β-Si3N4 (0001) facet functionalized with OH at 6.0/nm² and NH at 6.0/nm², surface Si atom (bonded to 4 N; 2.8 Å below the surface's top heavy atom; one of 9 alike) | r²SCAN+rVV10 (remark: the surface is metastable, as it has a lower form) | shortest Si–N bond length: 1.72 angstrom | largest bond length d(Si–N): 1.74 angstrom